First-principles data

| Formula | Case | Theory | Remark | Result |
|---|---|---|---|---|
| amorphous indium gallium oxide with an atomic In:Ga ratio of 2:1 | Ga atom (bonded to 4 O; 2.93 Å from the defect) at an O vacancy holding two H (charge 0; as two H on metals; the missing O was bonded to 4 In; nearest metals In at 2.2 Å, In at 2.2 Å, In at 2.3 Å, In at 2.4 Å and Ga at 3.7 Å) | HSE06 on r2SCAN geometries | such values missed their lab check; a learned potential made the glass | ⁷¹Ga quadrupolar coupling constant C_Q 21.8 MHz |
| amorphous In-Ga-Zn oxide (In:Ga:Zn = 1:4:1) | Ga atom (bonded to 6 O; 3.10 Å from the defect) at interstitial H (charge -1; as H on metal; nearest metals Ga at 1.6 Å, Ga at 1.8 Å, Zn at 2.8 Å, Ga at 3.1 Å and In at 3.2 Å) | DFT-r2SCAN | such values missed their lab check; a learned potential made the glass; usually not the lowest form at this charge | ⁷¹Ga quadrupolar coupling constant C_Q 13.0 MHz; asymmetry ηQ of the quadrupole coupling tensor 0.76 |
| amorphous In-Ga oxide (In:Ga = 1:2) | Ga atom (bonded to 4 O at 1.83 to 1.88 Å) (the higher in coupling of 2 such), defect-free, quenched sample 3 | HSE06 on r2SCAN geometries | such values missed their lab check; a learned potential made the glass | ⁷¹Ga quadrupolar coupling constant C_Q 6.8 MHz |
| amorphous gallium zinc oxide with an atomic Ga:Zn ratio of 5:1 | Ga atom (bonded to 5 O at 1.86 to 2.08 Å), pristine structure from quench run 5 | DFT-r2SCAN | such values missed their lab check; a learned potential made the glass | ⁷¹Ga quadrupolar coupling constant C_Q -19.2 MHz; asymmetry ηQ of the quadrupole coupling tensor 0.63 |
| amorphous gallium zinc oxide with an atomic Ga:Zn ratio of 1:1 | Ga atom (bonded to 4 O; 2.88 Å from the defect) at an O vacancy holding one H (charge +1; as H on metal; the missing O was bonded to 1 Ga and 2 Zn; nearest metals Zn at 2.0 Å, Ga at 2.1 Å, Zn at 2.3 Å, Ga at 2.9 Å and Ga at 3.2 Å) | DFT-r2SCAN | such values missed their lab check; a learned potential made the glass | ⁷¹Ga quadrupolar coupling constant C_Q 22.5 MHz; asymmetry ηQ of the quadrupole coupling tensor 0.40 |
| amorphous gallium zinc oxide with an atomic Ga:Zn ratio of 1:2 | Ga atom (bonded to 5 O; 2.98 Å from the defect) at an O vacancy (charge +2; the missing O was bonded to 2 Ga and 1 Zn; nearest metals Zn at 2.8 Å, Ga at 2.9 Å, Ga at 3.0 Å, Zn at 3.0 Å and Ga at 3.3 Å) | LAK on r2SCAN geometries | such values missed their lab check; a learned potential made the glass; includes a lasting rearrangement of the glass | ⁷¹Ga quadrupolar coupling constant C_Q 23.7 MHz |
| Ga2O3 in the amorphous state | Ga atom (bonded to 4 O; to 5 O without the defect; 2.46 Å from the defect) at interstitial H (charge +1; as a hydroxyl; nearest metals Ga at 2.4 Å, Ga at 2.5 Å, Ga at 2.7 Å, Ga at 3.0 Å and Ga at 3.5 Å) | DFT-r2SCAN | such values missed their lab check; a learned potential made the glass; includes a lasting rearrangement of the glass | ⁷¹Ga quadrupolar coupling constant C_Q 23.6 MHz; asymmetry ηQ of the quadrupole coupling tensor 0.27 |
| amorphous In-Ga-Zn oxide (In:Ga:Zn = 2:1:3) | Ga atom (bonded to 4 O; 3.03 Å from the defect) at interstitial H (charge +1; as a hydroxyl; nearest metals Ga at 2.4 Å, Zn at 2.6 Å, Zn at 2.7 Å, In at 2.7 Å and Ga at 3.0 Å) | HSE06 on r2SCAN geometries | such values missed their lab check; a learned potential made the glass | ⁷¹Ga quadrupolar coupling constant C_Q 17.7 MHz |
| amorphous indium gallium oxide with an atomic In:Ga ratio of 1:5 | Ga atom (bonded to 4 O; to 5 O without the defect; 2.26 Å from the defect) at an O vacancy holding two H (charge +2; as one H on metal and a hydroxyl; the missing O was bonded to 3 Ga; nearest metals Ga at 1.9 Å, Ga at 2.2 Å, Ga at 2.3 Å, In at 3.5 Å and Ga at 3.7 Å) | HSE06 on r2SCAN geometries | such values missed their lab check; a learned potential made the glass; the sign means little, as η is near 1 | ⁷¹Ga quadrupolar coupling constant C_Q 19.5 MHz |
| amorphous phase of In-Ga-Zn-O with 1:3:6 cation stoichiometry | Ga atom (bonded to 5 O at 1.87 to 2.01 Å), pristine structure from quench run 7 | DFT-r2SCAN | such values missed their lab check; a learned potential made the glass | ⁷¹Ga quadrupolar coupling constant C_Q -7.9 MHz; asymmetry ηQ of the quadrupole coupling tensor 0.74 |
| amorphous phase of In-Ga-Zn-O with 1:2:1 cation stoichiometry | Ga atom (bonded to 5 O; 3.68 Å from the defect) at an O vacancy (charge 0; the missing O was bonded to 2 Ga and 1 Zn; nearest metals Zn at 1.6 Å, Ga at 1.7 Å, Ga at 2.3 Å, Ga at 2.8 Å and Zn at 3.7 Å) | LAK on r2SCAN geometries | such values missed their lab check; a learned potential made the glass | ⁷¹Ga quadrupolar coupling constant C_Q -11.7 MHz |
| amorphous phase of In-Ga-Zn-O with 3:2:1 cation stoichiometry | Ga atom (bonded to 5 O; to 4 O without the defect; 2.76 Å from the defect) at interstitial H (charge -1; as H on metal; nearest metals In at 1.8 Å, Ga at 2.0 Å, Zn at 2.0 Å, Ga at 2.8 Å and Ga at 3.1 Å) | HSE06 on r2SCAN geometries | such values missed their lab check; a learned potential made the glass; usually not the lowest form at this charge; the sign means little, as η is near 1 | ⁷¹Ga quadrupolar coupling constant C_Q -24.4 MHz |
| amorphous In-Ga-Zn oxide (In:Ga:Zn = 2:3:1) | Ga atom (bonded to 4 O; to 5 O without the defect; 3.90 Å from the defect) at an O vacancy holding one H (charge +1; as H on metal; the missing O was bonded to 1 In, 1 Ga and 2 Zn; nearest metals Zn at 1.9 Å, Zn at 2.0 Å, Ga at 2.1 Å, In at 2.4 Å and In at 3.3 Å) | LAK on r2SCAN geometries | such values missed their lab check; a learned potential made the glass | ⁷¹Ga quadrupolar coupling constant C_Q -5.4 MHz |
| amorphous In-Ga oxide (In:Ga = 3:1) | Ga atom (bonded to 4 O; 3.90 Å from the defect) at an O vacancy holding two H (charge +2; as one H on metal and a hydroxyl; the missing O was bonded to 3 In and 1 Ga; nearest metals In at 2.1 Å, Ga at 2.2 Å, In at 2.2 Å, In at 2.5 Å and In at 3.4 Å) | LAK on r2SCAN geometries | such values missed their lab check; a learned potential made the glass | ⁷¹Ga quadrupolar coupling constant C_Q -15.7 MHz |
| amorphous In-Ga-Zn oxide (In:Ga:Zn = 1:3:2) | Ga atom (bonded to 4 O; 2.93 Å from the defect) at interstitial H (charge -1; as a hydroxyl; nearest metals Zn at 2.4 Å, Ga at 2.4 Å, In at 2.7 Å, Zn at 2.8 Å and Zn at 2.8 Å) | DFT-r2SCAN | such values missed their lab check; a learned potential made the glass; metals trap two of the electrons, and in HSE06 such forms are almost never as stable as charge +1; the sign means little, as η is near 1 | ⁷¹Ga quadrupolar coupling constant C_Q -15.4 MHz; asymmetry ηQ of the quadrupole coupling tensor 0.97 |
| amorphous gallium zinc oxide with an atomic Ga:Zn ratio of 2:1 | Ga atom (bonded to 4 O; 3.12 Å from the defect) at an O vacancy holding one H (charge +1; as H on metal; the missing O was bonded to 2 Ga and 1 Zn; nearest metals Ga at 1.6 Å, Zn at 2.4 Å, Ga at 2.4 Å, Ga at 3.1 Å and Ga at 3.1 Å) | DFT-r2SCAN | such values missed their lab check; a learned potential made the glass; the sign means little, as η is near 1 | ⁷¹Ga quadrupolar coupling constant C_Q -11.8 MHz; asymmetry ηQ of the quadrupole coupling tensor 0.95 |
| amorphous phase of In-Ga-Zn-O with 2:1:1 cation stoichiometry | Ga atom (neighbours O at 1.91, 1.93, 1.95 and 2.05 Å; H at 1.59 Å; nearest metal Ga at 3.00 Å; 1.59 Å from the defect) at an O vacancy holding one H (charge -1; as H on metal; the missing O was bonded to 1 In, 1 Ga and 1 Zn; nearest metals Zn at 1.5 Å, Ga at 1.8 Å, In at 2.0 Å, Ga at 2.7 Å and Zn at 3.5 Å) | HSE06 on r2SCAN geometries | such values missed their lab check; a learned potential made the glass; the structure isn't a minimum in HSE06; it may ionize in a larger cell; metals trap two of the electrons, and in HSE06 such forms are almost never as stable as charge +1; the sign means little, as η is near 1 | ⁷¹Ga quadrupolar coupling constant C_Q -16.3 MHz; asymmetry ηQ of the quadrupole coupling tensor 0.90 |
| amorphous InGaZnO4 (cooled at 270 K/ps) | Ga atom (bonded to 5 O; to 4 O without the defect; 3.85 Å from the defect) at an O vacancy with one H 3.0 Å away (charge -1; as H on metal; the missing O was bonded to 1 In, 1 Ga and 1 Zn; the metals nearest to the vacant site are Zn at 1.6 Å, In at 2.0 Å, Ga at 2.5 Å, Zn at 3.1 Å and Zn at 3.5 Å) | LAK on r2SCAN geometries | such values missed their lab check; a learned potential made the glass; it may ionize in a larger cell; metals trap two of the electrons, and in HSE06 such forms are almost never as stable as charge +1; includes a lasting rearrangement of the glass; the sign means little, as η is near 1 | ⁷¹Ga quadrupolar coupling constant C_Q -16.7 MHz |